the gas-phase dissociative electron attachment e⁻ + MoCl3(PMe3)2 → MoCl3(PMe3)⁻ + PMe3 was studied in ωB97M-V//ωB97X-D3(BJ) (remark: not checked against measurements), where its thermodynamic energy threshold E_thr at 0 K equals -0.76 eV. the gas-phase ion-pair formation e⁻ + Zn(OtBu)2 → Zn(OtBu)⁻ + OtBu⁺ (rearranged) + e⁻ was studied in ωB97M-V//ωB97X-D3(BJ) (remark: not checked against measurements), where its thermodynamic energy threshold E_thr at 0 K equals 7.82 eV. Within B2GP-PLYP-D3(BJ)//ωB97X-D3(BJ), dissociative electron attachment to gas-phase TiH3(SH) forming SH⁻ and TiH3 (remark: not checked against measurements) is found to have a thermodynamic energy threshold E_thr at 0 K of 1.14 eV. ion-pair production in the gas phase (e + TeS2 → TeS⁺ + S⁻ + e) was studied in PBE0-D3(BJ)//ωB97X-D3(BJ) (remark: not checked against measurements), where its thermodynamic energy threshold E_thr at 0 K equals 9.27 eV. the gas-phase ion-pair formation e⁻ + HNMe2 → CH2NHMe⁺ + H⁻ + e⁻ (parent molecule: dimethylamine) was studied in r2SCAN-D4//ωB97X-D3(BJ) (remark: not checked against measurements), where its thermodynamic energy threshold E_thr at 0 K equals 9.00 eV. Within r2SCAN-D4//ωB97X-D3(BJ), the gas-phase dissociative electron attachment e⁻ + TiCp(OMe) → Ti(OMe)⁻ + Cp (remark: not checked against measurements) is found to have a thermodynamic energy threshold E_thr at 0 K of 3.90 eV. dissociative electron attachment to gas-phase Ir(CO)(NO) forming NO⁻ and Ir(CO) was studied in PBE0-D3(BJ)//ωB97X-D3(BJ) (remark: not checked against measurements), where its thermodynamic energy threshold E_thr at 0 K equals 2.39 eV. electron-impact ion-pair formation from gas-phase FeH(CO) producing FeH⁻ and CO⁺ was studied in CCSD(T)//ωB97X-D3(BJ) (remark: not checked against measurements), where its thermodynamic energy threshold E_thr at 0 K equals 14.60 eV.